Computed values

[r2SCAN on HSE06 geometries] monoclinic HfO2 (P21/c), Re on Hf's site, charge +2, spin 1/2, about C1 symmetry, nucleus: O with 1 Re at 2.02 Å and 3 Hf at 2.22 to 2.35 Å, 2.02 Å from the atom with the most spin: ¹⁷O CQ = -4.63 MHz, Voronoi spin population of the atom = 0.052 electrons
[rev-vdW-DF2] CH3 adsorbed on Si-terminated tetragonal MoSi2(112) precovered with 3.6 (Cp) per nm², in-plane cell area 1.65 nm² (remark: the search may have missed a lower arrangement of the layer): adsorbate net charge from Bader charge analysis = -0.64 e, change in work function due to adsorption = 0.01 eV, highest adsorbate normal-mode frequency (harmonic approximation) = 3062 1/cm
[optB86b-vdW on r2SCAN geometries] ZrN (zirconium mononitride) (Fm-3m), Ir interstitial defect (remark: not checked against measurements; it pushes an atom of N off its site): E_sol(Ir) vs. bulk Ir = 8.66 eV
[LAK on r2SCAN geometries] a-GaZnO (Ga:Zn = 5:1), O atom (bonded to 3 Ga; 2.87 Å from the defect) at interstitial H (charge -1; as a hydroxyl; nearest metals Ga at 2.4 Å, Ga at 2.5 Å, Ga at 2.8 Å, Ga at 3.0 Å and Ga at 3.2 Å) (remark: such values missed their lab check; a learned potential made the glass; metals trap two of the electrons; includes a lasting rearrangement of the glass): ¹⁷O quadrupolar coupling constant C_Q = 5.36 MHz
[r2SCAN+rVV10] a single Al adatom on Ag(111) under 3% of biaxial tension (remark: this method missed its lab check on metal adatoms): Eb of the adatom relative to the free atom (negative = bound) = -2.711 eV
[transition-state theory on HSE06-D3(BJ) on r2SCAN+rVV10 geometries] system of one N atom and an unsupported 1H-WS2 monolayer with one vacant S site in its upper face (remark: not checked against measurements; a lower path may be missing; the atom probably desorbs more easily than it passes; rough, by a factor of ten or more; no tunnelling): decadic log of the permeation rate constant (s⁻¹) from the landing site, approach from above, 25 °C = -112.1, decadic log of the permeation rate constant (s⁻¹) from the landing site, approach from above, 400 °C = -42.3
[RPBE on r2SCAN geometries] free sheet of graphene, one impact of a neutral 25 eV Ne atom, incident along the normal, aimed at a point 0.1 Å from the highest C atom, on a line that passes 0.10 Å from C at the top and 1.36 Å from C at the top, slab at 0 K, at the moment of the greatest force on the projectile (remark: not checked against measurements; one trajectory, not a mean): potential energy relative to the slab at rest and the projectile at infinity = 15.74 eV
[RPBE//r2SCAN+rVV10] otherwise bare GaAs(110), reaction CH3* → CH2* + H* (decomposition of an adsorbed fragment; the group's H moves to a surface Ga atom that is two bonds from its site, and its C atom bonds to a surface As atom that is bonded to its site) at two bonded surface atoms (Ga-CH3 and As-H), A = 1.35 nm² per surface cell (remark: r2SCAN+rVV10 missed its lab check on barriers): activation energy barrier (Ea) = 3.20 eV, activation energy of the reverse reaction = 1.79 eV
[rev-vdW-DF2//r2SCAN+rVV10] CaF2 surface with (111) orientation, reaction Ca* + F* + HI(g) → CaI* + HF(g) at a top Ca atom (originally bonded to 7 F), surface area of 1.52 nm² per cell (remark: not checked against measurements): ΔE_rxn for the ligand-uptake step = -0.05 eV
[optB86b-vdW] an antiparallel bilayer of SnS2 sliding from AbC AcB to AbC BaC stacking, at -4% biaxial strain, sites lettered from the bottom, anions in capitals (remark: not checked against measurements): max. interlayer shear stress = 331 MPa
[HSE06 on r2SCAN geometries] InGaZnO4 (amorphous), Ga atom (bonded to 4 O; 2.98 Å from the defect) at an O vacancy holding one H (charge -1; as H on metal; the missing O was bonded to 2 In and 2 Zn; nearest metals Zn at 1.8 Å, Zn at 2.0 Å, In at 2.1 Å, In at 2.6 Å and Zn at 3.8 Å) (remark: such values missed their lab check; a learned potential made the glass; it may ionize in a larger cell; metals trap two of the electrons, and in HSE06 such forms are almost never as stable as charge +1): quadrupole interaction constant C_Q of the ⁷¹Ga nucleus = -21.5 MHz
[PBEsol on HSE06 geometries] diamond cubic silicon (Fd-3m), S substitutional neighboring a Se substitutional, charge +1, spin 1/2, about C3v symmetry, nucleus: S with 3 Si at 2.29 Å, part of the defect, 2.29 Å from the atom with the most spin (remark: probably depends on the cell's size; sensitive to the k-mesh): quadrupole coupling constant (QCC) eQV_zz/h for sulfur-33 = 27.8 MHz, Voronoi spin population of the atom = 0.022 electrons